- InMe3 adsorbed on amorphous SiO2 with 4.1 F per nm², coverage 0.69 per nm², intact: rev-vdW-DF2//r2SCAN+rVV10 (remark: not checked against measurements; one small patch, and a learned potential made the glass; the surface is metastable, as it has a lower form) adsorption energy (negative if bound) -0.45 eV
- Hacac adsorbed on Co(0001), Hacac: acetylacetone (enol): r2SCAN+rVV10//rev-vdW-DF2 (remark: the same calculation in rev-vdW-DF2 missed its lab check on binding energies) harmonic free energy of adsorption at 10 Pa (200 °C) 0.13 eV, harmonic free energy of adsorption at 10 Pa (300 °C) 0.43 eV, harmonic free energy of adsorption at 10 Pa (400 °C) 0.73 eV
- ferroelectric orthorhombic HfO₂, magnesium–carbon complex (Mg_Hf–C_O), lowest-energy structure taken separately for each charge: hybrid DFT (HSE06) (remark: its two charges lie on unlike sites or axes; not checked against measurements) transition level above valence band (+4/+2) 2.39 eV
- rutile TiO₂ with 2 Ti replaced by Al and 1 oxygen vacancy in a supercell of 8 formula units, epitaxial (001) film at a biaxial strain of -1%, most stable of the arrangements tested, Cm phase: r2SCAN+rVV10 (remark: not checked against measurements) strain energy relative to the stress-free cell 6.0 meV per formula unit, mean in-plane stress (positive if tensile) -3.3 GPa
- Mo(110)-(2×1) with 0.5 ML of O in threefold hollow sites, surface Mo atom (bonded to O, H and 10 Mo; 1.2 Å below the adsorbate-free surface's top heavy atom; one of 2 alike) beside the adsorbed product of the step H2 → H* + H* (H2 dissociates at a bond to H), at a coverage of 0.89/nm²: r2SCAN ΔSCF on r2SCAN+rVV10 geometries (remark: the product may have lower forms) core-level Mo 3d5/2 binding energy (from the Fermi level, calibrated to one measured line) 228.08 eV, core-level Mo 3d5/2 binding-energy shift (relative to the substrate's own line) 0.18 eV, initial-state part of the Mo 3d5/2 shift (relative to the substrate's own line) 0.29 eV, final-state (screening) part of the Mo 3d5/2 shift (relative to the substrate's own line) -0.11 eV
- NH₃ on Si(111) terminated by one Cl atom per surface Si atom, associative (non-dissociative) adsorption at 0.87 nm⁻²: r2SCAN+rVV10 deformation energy of the surface 0.00 eV, deformation energy of the adsorbate 0.00 eV, interaction energy of the deformed adsorbate and surface -0.13 eV, nonlocal dispersion term of the adsorption energy -0.07 eV, zero-point energy change on adsorption 0.03 eV, highest harmonic wavenumber of the adsorbate 3588 cm-1
- m-ZrO₂, silicon-for-zirconium substitution (Si_Zr), μ_tot(q = 0) = 0 μB, μ_tot(q = -1) = 1 μB, q = 0 in a metastable atomic configuration: DD-r2SCAN (remark: such values missed their lab check) vertical photoionization energy (electron release from charge -1) 3.24 eV
- amorphous InGaZnO4 (cooled at 3 K/ps), Zn atom (with a share of the trapped electrons; neighbours O at 1.93, 2.05 and 2.20 Å; nearest metal Ga at 2.39 Å; 4.01 Å from the defect) at interstitial H (charge -1; as a hydroxyl; nearest metals Ga at 2.4 Å, Zn at 2.5 Å, Zn at 2.6 Å, In at 2.7 Å and In at 2.8 Å): DFT (r2SCAN) (remark: not checked against measurements; a learned potential made the glass; metals trap two of the electrons, and in HSE06 such forms are almost never as stable as charge +1; includes a lasting rearrangement of the glass; without the cell's charged background, about 0.2 eV higher per unit of positive charge; with the core hole its sign may differ) initial-state Zn 1s binding-energy shift (relative to its element's mean in the defect-free film) 0.74 eV, initial-state Zn 1s binding-energy shift (relative to the same atom without the defect) 0.75 eV
- the reaction cyclo[CH(SiH3)CHCHCHCH]* → cyclo[CH(SiH2)CHCHCHCH]* + H* on Si-terminated hexagonal MoSi2(10-11): RPBE//rev-vdW-DF2 (remark: the saddle is mainly another motion than the bond's breaking) activation barrier from the adsorbed reactant 0.89 eV, energy of the transition state relative to the gas-phase reactant 0.68 eV
- the reaction SiHCl* → SiH* + Cl* on Si-terminated Mo3Si(110): rev-vdW-DF2 (remark: not checked against measurements) reaction energy (each species adsorbed separately) 0.05 eV
- aqueous cleavage of the Sn-O bond of Sn(CH3)(OH)2-OSn(OH)2CH3 (a cluster model of a tin-oxo resist) by two HF, 3 additional explicit water molecules, 1 M preassociated etchant, incoming ligand binds to the metal first: ωB97M-V/C-PCM//B3LYP-D4 (remark: this method missed its lab check; in ωB97M-V/SMD it lies below a neighboring minimum, so is no barrier from that side; includes the metal's uptake of water; the metal may hold too few waters; forms with a further bridge, which can be much lower, were left out) Gibbs energy of the second transition state relative to the separated reactants (2 H transfers, 25 °C) -18.7 kJ/mol
- β-Si3N4(0001) with 6.0 NH2 and 6.0 NH per nm², band of the antisymmetric N-H stretch of weakly hydrogen-bonded NH2 bonded to Si (4 modes per cell) at the reacting site after the step N-H* + MoF6 → N-MoF5* + HF, 1.5 nm² cell: DFT (PBEsol) (remark: such values missed their lab check in r2SCAN+rVV10; the product may have lower forms) harmonic wavenumber (intensity-weighted mean) 3514 cm-1